Simulation summary

- reaction Ru(cymene)(chd)* → Ru(chd)* + cymene* on Ru(10-15), chd: 1,3-cyclohexadiene, cymene: p-cymene: harmonic transition-state theory on RPBE//rev-vdW-DF2 (remark: the barrier may be too low, as DFT didn't follow the whole path) lg(k_rev/s⁻¹) at 300 °C, site-normalised, unit coverages -1.3
- the reaction HCOOH* → HCOO* + H* on Ir(111) precovered with 1.2 (EtCp) per nm², 1.61 nm² cell: harmonic transition-state theory on RPBE//rev-vdW-DF2 lg(k_rev/s⁻¹) at 300 °C, site-normalised, unit coverages 8.7